formula  system  theory  remark  result
reaction of adsorbed HfBr$_{2}$ with adsorbed H to form adsorbed HfBr and HBr on the Si-terminated (210) surface of HfSi (lattice constants b < c < a)  -  optB88-vdW//rev-vdW-DF2  the same calculation in rev-vdW-DF2 missed its lab check; the saddle is mainly another motion than the bond's breaking  activation barrier with respect to the separately adsorbed reactants 2.72 eV
elementary step SiH$_{3}$N(CH$_{3}$)$_{2}$* → SiH$_{2}$N(CH$_{3}$)$_{2}$* + H* on the Si-precovered (15.8 per nm²) Si-terminated PtSi(011) surface, axes b < a < c  surface cell area 1.58 nm²  optB88-vdW//rev-vdW-DF2  the same calculation in rev-vdW-DF2 missed its lab check on clean surfaces' barriers; the surface itself rearranges; the search may have missed a lower arrangement of the layer  activation barrier relative to the adsorbed reactant 0.80 eV; apparent activation energy relative to the gas-phase reactant -0.40 eV